SnAsTe [No. 164] / r²SCAN+rVV10 / average volume per atom 28.6 Å³/atom
Zr3Hf4N [No. 182] / r²SCAN / average volume per atom 20.4 Å³/atom
In2NiV5 [No. 140] / r²SCAN / average volume per atom 15.7 Å³/atom
Ru2TiO7 [No. 131] / r²SCAN+rVV10 / average volume per atom 12.2 Å³/atom
VTiSi4 [No. 123] / r²SCAN / average volume per atom 13.3 Å³/atom
Th3La2 [No. 139] / r²SCAN+rVV10 / average volume per atom 32.9 Å³/atom
Ca3CSe [No. 156], spin-restricted / r²SCAN / average volume per atom 27.8 Å³/atom
MgScCCl [No. 186] / r²SCAN / average volume per atom 16.8 Å³/atom